{"formula": "bare (110) face of RuAl", "case": "surface Ru atom (bonded to 6 Al and 4 Ru, and to F and Ta of the adsorbate; 0.1 Å above the adsorbate-free surface's top heavy atom; one of 2 alike) beside intact adsorbed TaF5, coverage 1.00 per nm²", "xc": "RPBE ΔSCF on r2SCAN+rVV10 geometries", "remark": "its lab check passed, but had no case like this", "ΔBE(Ru 3d5/2) vs. the substrate peak [eV]": 0.16}